Simulation summary

When NbW (Cmmm) (pressure: 2.5 GPa) is calculated with r²SCAN, the DOS near E_F (about ±0.2 eV) is 0.640 states/eV per atom, the average Fermi velocity is 7.343 10⁵ m/s, the free-carrier plasma energy averaged over all directions is 8.146 eV and the direction-averaged ρλ is 6.785 10⁻¹⁶ Ω m².